Computed values

Crystal & Space group & System & Method & Result \\
\hline
β-aluminum titanate & Cmcm & (011) facet, O-terminated, with TiO beneath & r²SCAN & surface relaxation Δz of the outer O atoms (relative to the slab center, outward positive) -0.14 Å \\
Sn$_3$Pd & Cmce & (100) facet, terminated by 2 Sn, with Pd beneath & r²SCAN & surface relaxation Δz of the outer Sn atoms (relative to the slab center, outward positive) 0.21 Å \\
RbSO2F & P21/m & (001) surface, ending in 2 O over Rb & r²SCAN & surface relaxation Δz of the outer O atoms (relative to the slab center, outward positive) 0.01 Å \\
Au$_2$NpSi$_2$ & I4/mmm & (103) facet, Au-terminated, with Si beneath & r²SCAN & surface relaxation Δz of the outer Au atoms (relative to the slab center, outward positive) -0.32 Å \\
Sn$_2$Mn$_3$ & Pnma & (001) facet, Sn-terminated, with Mn beneath & r²SCAN & surface relaxation Δz of the outer Sn atoms (relative to the slab center, outward positive) -0.02 Å \\
TiNa$_2$GeO$_5$ & P4/nmm & (100) facet, terminated by half a plane of Na, with O beneath & r²SCAN & surface relaxation Δz of the outer Na atoms (relative to the slab center, outward positive) -0.08 Å \\
Sc6Bi5Te & C2/m & (010) surface, ending in Sc2Bi2 over Sc2BiTe & r2SCAN+rVV10 & surface relaxation Δz of the outer Bi atoms (relative to the slab center, outward positive) 0.25 Å; surface relaxation Δz of the outer Sc atoms (relative to the slab center, outward positive) -0.30 Å \\
Ti5MoC6 & C2/m & (010) surface, ending in Ti2C2 over TiMoC2 & r²SCAN & surface relaxation Δz of the outer Ti atoms (relative to the slab center, outward positive) -0.17 Å; surface relaxation Δz of the outer C atoms (relative to the slab center, outward positive) -0.04 Å \\
Cd$_2$PdLa & Cmcm & (100) facet, Cd2PdLa-terminated, with Cd2PdLa beneath & r²SCAN & surface relaxation Δz of the outer La atoms (relative to the slab center, outward positive) -0.12 Å; surface relaxation Δz of the outer Pd atoms (relative to the slab center, outward positive) -0.11 Å; surface relaxation Δz of the outer Cd atoms (relative to the slab center, outward positive) -0.03 Å \\
Sc$_5$Te$_2$ & Cmcm & (001) facet, Sc$_5$Te$_2$-terminated, with Sc$_5$Te$_2$ beneath & r²SCAN & surface relaxation Δz of the outer Te atoms (relative to the slab center, outward positive) 0.05 Å \\
MnBa$_2$S$_3$ & Pnma & (101) facet, Ba-terminated, with 2 S and BaS beneath & r2SCAN+rVV10 & surface relaxation Δz of the outer Ba atoms (relative to the slab center, outward positive) -0.35 Å \\
α-WLa$_2$O$_6$ & - & (010) facet, O-terminated, with 2 O beneath & r²SCAN & surface relaxation Δz of the outer O atoms (relative to the slab center, outward positive) 0.04 Å \\
rhombohedral nickel subsulfide & - & (01$\bar{1}$2) facet, terminated by half a plane of S, with Ni beneath & r²SCAN & surface relaxation Δz of the outer S atoms (relative to the slab center, outward positive) -0.05 Å \\
Zn$_2$CaBaGe$_2$ & P$\bar{3}$m1 & (10$\bar{1}$1) facet, terminated by half a plane of Ca, with Zn beneath & r²SCAN & surface relaxation Δz of the outer Ca atoms (relative to the slab center, outward positive) -0.40 Å \\
titanium & Fmmm & (010) facet, Ti-terminated, with Ti beneath & r²SCAN & surface relaxation Δz of the outer Ti atoms (relative to the slab center, outward positive) -0.11 Å \\
V$_3$B$_2$ & P4/mbm & (201) facet, B-terminated, with V beneath & r²SCAN & surface relaxation Δz of the outer B atoms (relative to the slab center, outward positive) -0.07 Å \\